crystal	symmetry	method	result
orthorhombic Ta2RuOsP2	#26	DFT-r2SCAN	enthalpy of formation -0.74 eV per atom
monoclinic Tl2Au3Se2Br	#12	r2SCAN+rVV10	density 8.98 g/cc; cohesive energy of the solid 3.15 eV per atom